Computed values

| Compound | Space group | Functional | Formation energy from the elements [eV per atom] |
|---|---|---|---|
| monoclinic scandium bismuth oxide ScBiO<sub>3</sub> | C2/m | MACE-MPA-0 (machine-learned potential) | -2.52 |